Bi4P4Te3S in Pm, no. 6 was studied in DFT-HSE06 (remark: doubtful: it includes the strain energy of another functional's geometry), where its energy of mixing from BiPTe and BiPS in the Pnma structure equals 13.06 meV/atom.